Calculated properties

Boltzmann equation in r2SCAN, with Se's mass set to 32.1 gives ordered CaSe$_{0.25}$S$_{0.75}$ (space group Pm-3m) (temperature: 300, grain: 20, mass of: Se, mass: 32.1) a Tr(κ$_{ph}$)/3 at room temperature from the phonon Boltzmann equation at the r2SCAN level, with one atomic species assigned a different mass of 17.39 W/(m K), a lattice thermal conductivity along the most conductive direction at room temperature (BTE, r2SCAN, atomic mass of one element changed) of 17.39 W/(m K), a lattice thermal conductivity along the least conductive direction at room temperature (BTE, r2SCAN, one element's atomic mass modified) of 17.39 W/(m K), a lattice thermal conductivity anisotropy κ$_{max}$/κ$_{min}$ at room temperature with one element's mass changed (BTE, r2SCAN) of 1.00, a direction-averaged κ$_{L}$ at room temperature without isotope scattering (r2SCAN phonon BTE, modified atomic mass for one element) of 18.17 W/(m K) and a mean fractional linewidth ⟨Γ/ω⟩ at room temperature from the phonon BTE (r2SCAN, one element assigned a different mass) of 0.82 %.

Boltzmann equation in r2SCAN, with Ca's mass set to 87.6 gives Ca2Al2O5 (space group Ima2) (temperature: 300, mass of: Ca, mass: 87.6) a Tr(κ$_{ph}$)/3 at room temperature from the phonon Boltzmann equation at the r2SCAN level, with one atomic species assigned a different mass of 4.92 W/(m K), a lattice thermal conductivity along the most conductive direction at room temperature (BTE, r2SCAN, atomic mass of one element changed) of 5.96 W/(m K), a lattice thermal conductivity along the least conductive direction at room temperature (BTE, r2SCAN, one element's atomic mass modified) of 4.05 W/(m K), a lattice thermal conductivity anisotropy κ$_{max}$/κ$_{min}$ at room temperature with one element's mass changed (BTE, r2SCAN) of 1.47, a direction-averaged κ$_{L}$ at room temperature without isotope scattering (r2SCAN phonon BTE, modified atomic mass for one element) of 4.95 W/(m K) and a mean fractional linewidth ⟨Γ/ω⟩ at room temperature from the phonon BTE (r2SCAN, one element assigned a different mass) of 3.39 %.

Boltzmann equation in r2SCAN, with Hf's mass set to 91.2 gives HfTiInN (hafnium titanium indium nitride) (space group P-3m1) (temperature: 300, mass of: Hf, mass: 91.2) (remark: without scattering by electrons; metallic, and in good metals electrons carry most of the heat; the lattice part leaves out scattering by electrons, so may be too high) a Tr(κ$_{ph}$)/3 at room temperature from the phonon Boltzmann equation at the r2SCAN level, with one atomic species assigned a different mass of 15.81 W/(m K), a lattice thermal conductivity along the most conductive direction at room temperature (BTE, r2SCAN, atomic mass of one element changed) of 20.68 W/(m K), a lattice thermal conductivity along the least conductive direction at room temperature (BTE, r2SCAN, one element's atomic mass modified) of 6.08 W/(m K), a lattice thermal conductivity anisotropy κ$_{max}$/κ$_{min}$ at room temperature with one element's mass changed (BTE, r2SCAN) of 3.40, a direction-averaged κ$_{L}$ at room temperature without isotope scattering (r2SCAN phonon BTE, modified atomic mass for one element) of 16.13 W/(m K) and a lattice thermal conductivity along the a axis at room temperature from the Boltzmann transport equation in r2SCAN with the atomic mass of one element changed of 20.68 W/(m K).

Boltzmann equation in r2SCAN, with Zr's mass set to 118.7 predicts that half-Heusler ZrNiSn (temperature: 300, mass of: Zr, mass: 118.7) has a Tr(κ$_{ph}$)/3 at room temperature from the phonon Boltzmann equation at the r2SCAN level, with one atomic species assigned a different mass of 20.80 W/(m K), a lattice thermal conductivity along the most conductive direction at room temperature (BTE, r2SCAN, atomic mass of one element changed) of 20.80 W/(m K), a lattice thermal conductivity along the least conductive direction at room temperature (BTE, r2SCAN, one element's atomic mass modified) of 20.80 W/(m K), a lattice thermal conductivity anisotropy κ$_{max}$/κ$_{min}$ at room temperature with one element's mass changed (BTE, r2SCAN) of 1.00, a direction-averaged κ$_{L}$ at room temperature without isotope scattering (r2SCAN phonon BTE, modified atomic mass for one element) of 23.44 W/(m K) and a mean fractional linewidth ⟨Γ/ω⟩ at room temperature from the phonon BTE (r2SCAN, one element assigned a different mass) of 0.52 %.